monoclinic yttrium niobate, temperature: 600; Boltzmann equation in PET-MAD (on a structure that the potential relaxed and DFT didn't); free path beyond which half of the heat is carried at 600 K by the Boltzmann equation in a learned potential 4.4 nm